Calculated properties

We ran rev-vdW-DF2 on Cp adsorbed on Si-terminated ZrSi2(021) (axes c < a < b) and found that its net adsorbate charge (Bader partitioning of the electron density) is -0.63 e, its ΔΦ upon adsorption (1 adsorbate per 0.92 nm²) is -0.52 eV and its highest harmonic wavenumber of the adsorbate is 3134 1/cm. We ran r2SCAN+rVV10 on CO on H-terminated Si0.5Ge0.5(100)-(2×1), with one H per dimer atom (associative (non-dissociative) adsorption at 0.82 nm⁻²) (remark: one random arrangement of the alloy; at best metastable, as a reacted form is lower in r2SCAN+rVV10) and found that its Bader net charge on the adsorbed molecule or its fragments is -0.03 e and its E_vac(after adsorption) − E_vac(before adsorption) is 0.01 eV. We ran r2SCAN+rVV10 on 3-hexyne adsorbed on Ru(0001), with a full layer of H in fcc hollows (associative (non-dissociative) adsorption at 0.99 nm⁻²) (remark: at best metastable, as a reacted form is lower in r2SCAN+rVV10; a bond of the surface opens) and found that its Bader net charge on the adsorbed molecule or its fragments is -0.20 e and its adsorption-induced work function change is -0.92 eV. We ran r2SCAN+rVV10 on Cr(CO)6 adsorbed on silanol-terminated α-cristobalite SiO2(101), 4.9 single (non-geminal) silanols per nm² (associative (non-dissociative) adsorption at 0.61 nm⁻²) and found that its Bader net charge on the adsorbed molecule or its fragments is -0.01 e and its E_vac(after adsorption) − E_vac(before adsorption) is 0.02 eV. When the SiH4 + clean bixbyite Y2O3(111) system (associative (non-dissociative) adsorption at 0.52 nm⁻²) is calculated with r2SCAN+rVV10, the Bader net charge on the adsorbed molecule or its fragments is 0.02 e and the E_vac(after adsorption) − E_vac(before adsorption) is 0.50 eV. We ran r2SCAN+rVV10 on HI on an amorphous Al2O3 film surface with [OH] = 7.2 nm⁻² (associative (non-dissociative) adsorption at 0.90 nm⁻²) (remark: one small patch, and a learned potential made the glass; the surface is metastable, as it has a lower form; at best metastable, as a reacted form is lower in r2SCAN+rVV10) and found that its Bader net charge on the adsorbed molecule or its fragments is -0.02 e and its E_vac(after adsorption) − E_vac(before adsorption) is 0.31 eV. We ran r2SCAN+rVV10 on HfF4 on the mono-H-terminated diamond(100)-(2×1) surface, one H per dimer atom (associative (non-dissociative) adsorption at 0.99 nm⁻²) and found that its Bader net charge on the adsorbed molecule or its fragments is -0.04 e and its E_vac(after adsorption) − E_vac(before adsorption) is 0.31 eV. When SnCl4 on an amorphous HfO2 film surface with [OH] = 6.7 nm⁻² (associative (non-dissociative) adsorption at 0.84 nm⁻²) is calculated with r2SCAN+rVV10 (remark: one small patch, and a learned potential made the glass), the Bader net charge on the adsorbed molecule or its fragments is -0.17 e and the E_vac(after adsorption) − E_vac(before adsorption) is 1.36 eV. When MoO(OH)I2/Mo(111) is calculated with rev-vdW-DF2, the net adsorbate charge (Bader partitioning of the electron density) is -1.75 e, the ΔΦ upon adsorption (1 adsorbate per 1.2 nm²) is -0.12 eV and the highest harmonic wavenumber of the adsorbate is 3599 1/cm. When CH3N(CH2)CH2CHN(CH3)CH3* on Co/Si-terminated CoSi(100) is calculated with rev-vdW-DF2, the net adsorbate charge (Bader partitioning of the electron density) is -0.52 e, the ΔΦ upon adsorption (1 adsorbate per 1.17 nm²) is -1.41 eV and the highest harmonic wavenumber of the adsorbate is 3063 1/cm. When benzene adsorbed on bare Ir(111) (coverage 0.98 per nm², intact) is calculated with r2SCAN+rVV10, the Bader net charge on the adsorbed molecule or its fragments is -0.13 e and the adsorption-induced work function change is -1.22 eV. We ran rev-vdW-DF2 on SiH2N(CH3)2 adsorbed on Sc/Si-terminated ScSi(010) (axes c < a < b) (remark: the program warned about an electronic state) and found that its net adsorbate charge (Bader partitioning of the electron density) is -0.73 e, its ΔΦ upon adsorption (1 adsorbate per 1.16 nm²) is 0.37 eV and its highest harmonic wavenumber of the adsorbate is 3003 1/cm. When atomic Al adsorbed on Rh(111) precovered with 9.9 AlCl per nm² (1.01 nm² cell) is calculated with rev-vdW-DF2 (remark: the layer rearranges into a higher form than its reference, and a lower one may exist), the net adsorbate charge (Bader partitioning of the electron density) is 1.94 e, the work function change upon adsorption, ΔΦ is -0.18 eV and the highest harmonic wavenumber of the adsorbate is 370 1/cm. We ran r2SCAN+rVV10 on CF4 on a hydroxylated hexagonal La2O3(0001) slab with 10.0 surface OH per nm² (associative (non-dissociative) adsorption at 0.83 nm⁻²) (remark: one of several forms of this termination; the surface is metastable, as it has a lower form) and found that its Bader net charge on the adsorbed molecule or its fragments is -0.04 e and its E_vac(after adsorption) − E_vac(before adsorption) is 0.02 eV. When surface-adsorbed cyclo-CH(SiCl2)CHCHCHCH on Si-terminated, (10-11)-oriented hexagonal MoSi2 is calculated with rev-vdW-DF2 (remark: some starts fell apart, so it may be short-lived), the net adsorbate charge (Bader partitioning of the electron density) is -1.42 e, the ΔΦ upon adsorption (1 adsorbate per 1.07 nm²) is -0.18 eV and the highest harmonic wavenumber of the adsorbate is 3104 1/cm. When CH3NH* on Si/Ti-terminated Ti5Si3(0001) is calculated with rev-vdW-DF2 (remark: the program warned about an electronic state), the net adsorbate charge (Bader partitioning of the electron density) is -0.67 e, the ΔΦ upon adsorption (1 adsorbate per 1.44 nm²) is -0.42 eV and the highest harmonic wavenumber of the adsorbate is 3072 1/cm.